When the initial uptake of tetrakis(dimethylamido)hafnium after the inhibitor butylphosphonic acid (100 Pa; a layer with a one-molecule gap in each cell wherever it stays) on Cu2O(100) (native Cu oxide model, 5.6 bridging OH/nm²) vs. a-HfO2 (6.7 OH/nm²) (precursor at 10 Pa) is calculated with transition-state theory on optB88-vdW//r²SCAN+rVV10 (no better than guessing on published processes) (remark: r2SCAN+rVV10 missed its lab check on sticking probabilities; first steps on ideal surfaces, not a film's selectivity; one patch of a glass that a learned potential made; this approach missed its lab check on selectivity; uptake on HfO2 may be too high; uptake on oxidised Cu is rough), the log10 of the uptake rate on oxidised Cu over that on HfO2 (150 °C) is -27.1 and the log10 of the uptake rate on oxidised Cu over that on HfO2 (250 °C) is -23.4.